With PBEsol, we obtain for InGa5Al3Sb3As6 (space group P31m, #157) an energy of mixing ΔE_mix (reference states: Ga2AlSbAs2 and In2AlSbAs2, both in space group P3m1) of -6.083 meV atom⁻¹.
Calculations on Si3CGe2 (space group Imm2, #44) with PET-MAD-S 1.6 (machine-learned potential) yield a V/N of 16.9 Å^3/atom.
Calculations on MgGe5O6 (space group Pmm2) with r²SCAN+rVV10 yield an E_f of -1.36 eV per atom.
With r²SCAN, we obtain for BAl2N3 (space group Cm) (remark: doubtful: it includes the strain energy of another functional's geometry) an E_f of -1.34 eV per atom.
Calculations on Ge substituting for B in B2Te5 (space group I4/m) (1 in 8) with HSE06+D3(BJ) (remark: doubtful) yield a total spin moment ms of the cell of 0.251 μ_B and a maximum site-projected spin moment of 0.023 μ_B.
Calculations on the (11-20) surface of InAlPBi (space group R3m) (6.5 Å film) with PBEsol yield an electron affinity (EA) of 4.67 eV.
Calculations on Nb2WMo2 (space group R-3m) with optB86b-vdW yield a DOS near EF (about ±0.2 eV) of 0.529 states/eV per atom.
With PBEsol, we obtain for Au2CuSn(110) (space group P4mm, #99) (7.5 Å thin film) a γ_surf of 0.66 J/m².